[HISS+SOC] (010) monoclinic RbK2SnSb3 surface [Cm, #8], 8.6 Å thick film: calculated band gap = 0.3 eV
[MACE-MPA-0 (machine-learned potential)] Ba2IrO4 [I4/mmm], Ca substituting for Ba, 1 in 10: substitution energy = 0.0 eV
[r2SCAN meta-GGA] rhombohedral ordered InP0.125As0.375Sb0.5 [R3m, #160]: lattice constant a = 4.462 Å, lattice constant c = 87.51 Å
[GGA-PBEsol] H2CuSeO5 [P-1], S substituting for O (site 5 of 5), 1 in 20: lattice constant a = 5.205 Å, lattice constant b = 5.582 Å, lattice constant c = 7.759 Å, mean distance from the doped site to its nearest neighbour = 2.120 Å, change in volume per atom = 4.262 %
[HSE06 hybrid DFT] (11-20) hexagonal Sc2ZrO surface [P6_3/mmc, #194], 7.9 Å thick film (remark: doubtful: it includes the strain energy of another functional's geometry): surface energy = 1.4 J/m²
[HSE03] rhombohedral Sc4Ir3 [R-3m, #166], La substituting for Sc (7-fold site), substitution level 1/16: density of states within about 0.4 eV of the Fermi level = 0.443 states/eV per atom
[GGA-PBEsol] monoclinic Ba2V3O9 [P2_1, #4], Cr substituting for vanadium (site 3 of 3), substitution level 1/6 (remark: doubtful: differences from other cells or methods may come from unequal k-meshes, smearings or other settings): largest spin moment on one atom = 2.139 μB
[TASK] ZrNb3V8 [P3m1]: density of states within about 0.4 eV of the Fermi level = 1.109 states/eV per atom
[WC] orthorhombic Cu2HgGeTe2S2 [Pmn2_1, #31] (remark: doubtful: it includes the strain energy of another functional's geometry): energy of mixing from Cu2HgGeS4 and Cu2HgGeTe4 in the Pmn21 structure = 37.49 meV/atom
[r2SCAN meta-GGA] cubic RuFeIrSi [F-43m, #216]: volume = 13 Å³ per atom
[SevenNet-l3i5 (machine-learned potential)] cubic Cs2KRhF6 [Fm-3m, #225]: volume = 20 Å³ per atom
[rev-vdW-DF2] monoclinic ordered MoSe0.5Te1.5 [C2/m, #12]: formation energy = -0.4 eV per atom
[PBEsol+D3(BJ)] (100) orthorhombic Cs2TlSb surface [Imm2, #44], 9.2 Å thick film: calculated band gap = 0.8 eV
[rVV10] monoclinic PdV2S2Se4 [C2/m, #12], neutral Se monovacancy (3-fold site), 27-atom supercell: mean outward shift of the defect site's first shell of neighbours = 0.099 Å, largest shift of a host atom = 0.227 Å
[GGA-PBEsol] trigonal MnHfSb2 [P-3m1, #164]: lattice constant a = 3.962 Å, lattice constant c = 6.292 Å, density = 9.259 g/cm³, mean distance to the nearest neighbour = 2.728 Å, shortest distance between two atoms = 2.675 Å
[r2SCAN meta-GGA] tetragonal TiTaWRu [P4mm, #99], Mn substituting for Ti, substitution level 1/8: density of states within about 0.4 eV of the Fermi level = 0.579 states/eV per atom, spin polarisation near the Fermi level = 8.78 %, net spin moment of the cell = 2.444 μB, largest spin moment on one atom = 3.238 μB
[r2SCAN meta-GGA] tetragonal MgSc2InN [P4/mmm, #123], O substituting for N, substitution level 1/8: density of states within about 0.4 eV of the Fermi level = 0.223 states/eV per atom
[HSE12s] (10-10) hexagonal FrMnBr3 surface [P6_3/mmc, #194], 19.8 Å thick film (remark: not the ground state; doubtful: it includes the strain energy of another functional's geometry): surface energy = 0.1 J/m²
[r²SCAN+SOC] (10-10) rhombohedral HfSnS2 surface [R-3m, #166], 10.0 Å thick film: work function = 4.5 eV
[AM05] orthorhombic ordered Cd0.75Zn0.25S [Amm2, #38], neutral Cd monovacancy (site 1 of 2), 32-atom supercell (remark: doubtful): net spin moment of the cell = 0.325 μB, largest spin moment on one atom = 0.045 μB
[MACE-MPA-0 (machine-learned potential)] cubic MgIrNiGa [F-43m, #216]: shear modulus (Hill average) = 48.01 GPa, Young's modulus (Hill average) = 130.3 GPa, elastic constant C11 = 179.2 GPa, elastic constant C12 = 138.8 GPa, elastic constant C44 = 84.55 GPa, Poisson's ratio (Hill average) = 0.357
[HSE06 hybrid DFT] tetragonal TiNiGe [P4/nmm, #129], Nb substituting for Ti, substitution level 1/8: density of states within about 0.4 eV of the Fermi level = 0.360 states/eV per atom
[r2SCAN meta-GGA] tetragonal MoPt2Cu [P4/mmm, #123], Re substituting for Mo, substitution level 1/8: lattice constant a = 2.762 Å, lattice constant c = 7.478 Å, mean distance from the doped site to its 12 nearest neighbours = 2.737 Å, change in volume per atom = -0.178 %
[r2SCAN meta-GGA] trigonal Co3PtPd2 [P3m1, #156]: density of states within about 0.4 eV of the Fermi level = 0.924 states/eV per atom, spin polarisation near the Fermi level = -65.85 %, largest spin moment on one atom = 2.153 μB
[HSE06 hybrid DFT] (100) tetragonal Li2HgSiSe4 surface [I-42m, #121], 14.3 Å thick film: mean distance to the nearest neighbour = 2.365 Å, distance between the film's outermost nuclei = 14.09 Å, shortest distance between two atoms = 2.239 Å
[r²SCAN+SOC] tetragonal YTaAl [P4/nmm, #129] (remark: doubtful: it includes the strain energy of another functional's geometry): formation energy = -0.2 eV per atom
[DFT-LDA] (111) L12 ZrAl3 surface, 4.7 Å thick film (remark: doubtful: it includes the strain energy of another functional's geometry): surface energy = 1.6 J/m²
[PBEsol+D3] tetradymite-type Sb2SeTe2 [R-3m], In substituting for Sb, 1 in 14 (remark: doubtful: it includes the strain energy of another functional's geometry): substitution energy = -0.5 eV
[rVV10] tetragonal Ni5GaSe2 [I4/mmm, #139], ultrathin sheet, 2-layer: cleavage energy = 0.5 J/m²
[r2SCAN meta-GGA] tetragonal Ti3CrPt12 [P4/mmm, #123], neutral Pt monovacancy (site 3 of 5), 32-atom supercell: mean outward shift of the defect site's first shell of neighbours = -0.039 Å, largest shift of a host atom = 0.068 Å
[OFR2] tetragonal SrZn2AlSi [I4mm, #107]: density of states within about 0.4 eV of the Fermi level = 0.242 states/eV per atom
[rev-vdW-DF2] W2SeTe3 [P2/m], sheet, 2 layers: mean electron effective mass = 0.51 electron masses